DFT results

Compound & Case & Theory & Remark & Minimum F-Ti distance between adsorbate F and surface Ti [angstrom] \\
\hline
atomic F adsorbed on TiN(111), with a full layer of O in the places of the next N, and H on one O in three & coverage 1.08 per nm² & RPBE & an idealized termination; a bond of the surface opens & 1.80 \\